Computed values

Task: estimate the DFT (PBEsol) result for ordered Sr0.5Ca1.5CdO3 (C2).
Answer: cell volume per atom 13.8 Å^3/atom

Task: estimate the HISS result for ordered Ba0.5Sr0.5AuSi2P3 (Pm).
Answer: cell volume per atom 22.9 Å^3/atom

Task: estimate the hybrid DFT (HSE06) result for ordered K0.5Rb0.5HF2 (I422) (at 4 gigapascals).
Answer: cell volume per atom 13.3 Å^3/atom

Q: What does DFT (r2SCAN) give for InGa5P5Sb (P3m1)?
A: The cell volume per atom is 22.5 Å^3/atom.

Task: estimate the DFT (PBEsol) result for BeHgGeTe4 (I-4).
Answer: cell volume per atom 29.3 Å^3/atom

Q: What does DFT (PBEsol) give for CaRhAl4Si2 (P4/mmm)?
A: The cell volume per atom is 17.6 Å^3/atom.

Q: What does WC give for AgCuTlInSe4 (I-4)?
A: The cell volume per atom is 26.2 Å^3/atom.

Q: What does DFT (r2SCAN) give for YAgF4 (P4/mmm)?
A: The cell volume per atom is 14.2 Å^3/atom.

Task: estimate the DFT (PBEsol) result for Sc2BiSbSe2 (P4mm).
Answer: cell volume per atom 23.8 Å^3/atom

Q: What does r2SCAN+D3(BJ)-ATM give for SrCdSn2P4 (I-4)?
A: The cell volume per atom is 27.5 Å^3/atom.

Task: estimate the MACE-MPA-0 (machine-learned potential) result for TiNbZn (Imm2) (remark: doubtful: it relaxed to a cell whose proportions differ from the given one's by over 8%).
Answer: cell volume per atom 16.7 Å^3/atom

Q: What does SevenNet-l3i5 (machine-learned potential) give for AlGa2PAs2 (I-4m2) (+1% uniaxial strain parallel to [100])?
A: The cell volume per atom is 22.7 Å^3/atom.